First-principles data

Within DFT (PBE), SnAs2S5 (#5) is found to have a formation energy of -0.19 eV atom⁻¹.
Ca2AlSbO6 (Fm-3m) was studied in DFT (PBE), where its formation energy equals -2.43 eV atom⁻¹.
Hf6Ir8Be8Si7 (Fm-3m) was studied in DFT (r2SCAN), where its density ρ equals 12.48 g/cm^3, its energy relative to competing phases equals 68 meV/atom, its E_coh per atom equals 6.28 eV atom⁻¹ and its D(EF) equals 0.29 per eV per atom.
Within DFT (r2SCAN), beryllium telluride (#164) is found to have a net magnetization of 0.00 μB/atom.
Within r2SCAN+rVV10, Ra2PI (#166) is found to have a density ρ of 5.81 g/cm^3 and an E_coh per atom of 3.66 eV atom⁻¹.
Within hybrid DFT (HSE06), Li4BiSe2I3 (#156) is found to have a calculated electronic band gap of 1.76 eV.
Within r2SCAN+U, Ba2NiRhO6 (#166) is found to have a net magnetization of 0.30 μB/atom.
Within r2SCAN+rVV10, GaRuCl7 (#2) is found to have a calculated electronic band gap of 0.64 eV.
Within r2SCAN+rVV10, NaBC (#160) is found to have a V/N of 9.9 Å³ per atom.
Within r2SCAN+U, cubic strontium cobaltate is found to have a formation energy of -1.86 eV atom⁻¹.
KAl(CO3)2 (#167) was studied in DFT (r2SCAN), where its V/N equals 11.4 Å³ per atom.
Within r2SCAN+U, rubidium monouranate (#139) is found to have a net magnetization of 0.00 μB/atom.
Within DFT (r2SCAN), Li3TaTe4 (#215) is found to have a formation energy of -0.80 eV atom⁻¹.
Th2Ir2In (#127) was studied in PBEsol, at 300 K with vibrations, where its mean atomic volume at room temperature from the PBEsol functional with lattice vibrations equals 22.65 Å³ per atom.
Within r2SCAN+U, Li3Cr5NbF18 (#150) (remark: the magnetic order is undecided) is found to have a maximum magnetic moment on an individual atom of 3.15 μ_B, a saturation magnetisation μ_0M_s of 0.30 T and an E(lowest non-FM order) − E(FM) of -5 meV per magnetic atom.
Within r2SCAN+rVV10, CuFe2O4 (P21/m) is found to have a density ρ of 5.39 g/cm^3, an energy relative to competing phases of 61 meV/atom and an E_coh per atom of 5.03 eV atom⁻¹. Experimentally, CuFe2O4 (phase not stated) has a density of 5.35 g/cm³ (X-ray density).